Calculated properties

r²SCAN with HSE06 band edges predicts that a V_C center in 24R-SiC (3a position (0, 0, 0.24), optimal growth conditions for forming this defect) has a formation energy with Fermi level in mid gap of 3.42 eV.

HSE06 gives the (V_Ga + W_In) complex in ZnGaInO4 (#10) (long-range-ordered alloy) (remark: W_In–v_Ga can rearrange into a lower defect; W_In(+3) may not be converged; v_Ga(-2) can rearrange into a lower defect; v_Ga can rearrange into a lower defect) a binding energy (positive if they attract) (W_In(+3) + v_Ga(-2) → W_In–v_Ga(+1)) of 2.41 eV.

r²SCAN+rVV10 gives CdC6O4Cl2·3H2O (010) (#15) (top layer 2 H, then half a plane of O4H4 and 2 Cl) an outer atoms move out from slab middle (H) of -0.64 Å.

HSE06 predicts that Ca on Y's site next to Si on Y's site in cubic Y2O3 (Ia-3) (remark: the host may rearrange around Ca_Y–Si_Y(+2); shallow levels aren't counted) has a highest stable charge of 2 e.

r²SCAN predicts that Cu2YO4 (101) (#88) (top layer O, then YO, from the bulk band edges) has an electron affinity of 4.5 eV.

r²SCAN gives Nb2CAs MAX phase (P63/mmc) a nearest neighbours (Nb–C) of 2.23 Å and a nearest neighbours (Nb–As) of 2.67 Å.

r²SCAN with HSE06 band edges gives a Sr_Ag center in ZnAgPO4 (#14) (under the most favorable growth conditions for the defect) a formation energy with Fermi level in mid gap of 1.44 eV.

HSE06 predicts that IrSrTeO6 (0001) (#149) (top layer half a plane of Sr, then 3 O, from the bulk band edges) has an electron affinity of 2.1 eV.

HSE06 gives NbZnO3F (20-1) (#12) (top layer F, then Zn and 2 O, from the bulk band edges) an ionization potential of 8.4 eV.

HSE06 predicts that the (11-20) surface of Mg3IrO6 (R-3) (ending in half a plane of Mg over O, from the bulk band edges) has an electron affinity of 5.0 eV.

r²SCAN with HSE06 band edges predicts that a C_O center in PdNa2O2 (#71) has a unpaired electrons (charge +1) of 1, a unpaired electrons (charge 0) of 0.00 and a unpaired electrons (charge -1) of 1.

r²SCAN+rVV10 predicts that the (01-11) surface of Na2(NH3)2B12H12 (P-3m1) (ending in half a plane of H over half a plane of H and H2B) has a surface energy of 0.2 J/m².

r²SCAN gives TaTmSr2O6 (010) (#14) (top layer O, then O and SrO, from the bulk band edges) (remark: 4f levels left out) an ionization potential of 6.5 eV.

HSE06 predicts that Ga2Zn3CdAg2S8 (001) (#1) (top layer S, then 2 Zn, from the bulk band edges) has an electron affinity of 4.1 eV.

r²SCAN gives Mo3Mg2O8 (#186) an energy of formation of -2.4 eV per atom.

r²SCAN with HSE06 band edges gives interstitial Sc in CaSc2S4 (Pnma) (in the growth that favours it most) (remark: further charges may be stable) a formation energy with Fermi level in mid gap of 1.69 eV.

HSE06 gives migration of the Al interstitial in orthorhombic YF3 (#62) (q = +1) a migration barrier (along [0 1 0]) of 0.76 eV.

r²SCAN gives Ga5Mn2 (110) (#127) (top layer MnGa2, then 2 Ga) a tensile surface stress averaged over directions of 0.9 N/m.

r²SCAN gives a random substitutional alloy of Y0.125La0.875VO4 (#141) an energy of formation of -3.3 eV per atom.

r²SCAN on a learned potential's paths gives Tl vacancy migration in Cr2Tl2O7 (#2) (ion charge: 1, path: the easiest that leads in all three directions) a migration barrier in all three directions of 0.82 eV.

r²SCAN predicts that the (H_i + Si_Sb) complex in GaSb has a binding energy (positive if they attract) (Si_Sb(-1) + H_i(+1) → Si_Sb–H_i(0)) of 0.83 eV.

r²SCAN gives the (0001) surface of HoHSe (P-6m2) (ending in half a plane of Se over HoH) a surface energy of 1.3 J/m².

r²SCAN+rVV10 predicts that NiBSe3 (#12) has an exfoliation energy of 20.9 meV/Å², an exfoliation energy of 61 meV/atom, an exfoliation energy from a better stacking of 21.9 meV/Å² and a layer ionisation energy of 5.42 eV.

r²SCAN predicts that a random alloy of Ti0.25Zr0.75 (P63/mmc) has an energy of formation of 0.1 eV per atom.